First-principles data

Formula & Symmetry & System & Functional & Vacuum work function [eV] \\
\hline
Al$_2$VGe & I4/mmm, #139 & (213) face & DFT (r2SCAN) & 4.4 \\
PtNiSi & Pnma, #62 & (101) face, no spin & DFT (r2SCAN) & 5.1 \\
Ti5NbC4 & C2/m & (100) surface & DFT (r2SCAN) & 3.5 \\
Pt$_2$YSr & Pmmn, #59 & (001) face & DFT (r2SCAN) & 2.0 \\